DFT results

DFT (r2SCAN) run on Hf2Rh5Sb (Pbam) finished: ε2^inter(3 eV) = 20, ε2^inter(5 eV) = 12
DFT (r2SCAN) run on La2RuZn2 (C2/m) finished: ε2^inter(3 eV) = 13, ε2^inter(5 eV) = 5.3
r²SCAN+rVV10 run on PdAuTe4 (P2/m) finished: ε2^inter(3 eV) = 8.0, ε2^inter(5 eV) = 4.6
DFT (r2SCAN) run on LaHfPt intermetallic (P4/nmm) finished: ε2^inter(3 eV) = 11, ε2^inter(5 eV) = 12
DFT (r2SCAN) run on ZrZn₁₁Al intermetallic (C2/m) finished: ε2^inter(0.5 eV) = 45, ε2^inter(0.75 eV) = 29, ε2^inter(1 eV) = 31, ε2^inter(1.25 eV) = 32, ε2^inter(1.5 eV) = 33, ε2^inter(2 eV) = 36
DFT (r2SCAN) run on ZrAgAu6 (C2/m) finished: ε2^inter(3 eV) = 17, ε2^inter(5 eV) = 7.2
DFT (r2SCAN) run on Ni2InSi (P63/mmc) finished: ε2^inter(0.5 eV) = 20, ε2^inter(0.75 eV) = 16, ε2^inter(1 eV) = 17, ε2^inter(1.25 eV) = 22, ε2^inter(1.5 eV) = 21, ε2^inter(2 eV) = 20
r²SCAN+rVV10 run on potassium lead telluride (K₈PbTe₆) (I4̄2m) finished: ε2^inter(3 eV) = 4.7, ε2^inter(5 eV) = 7.5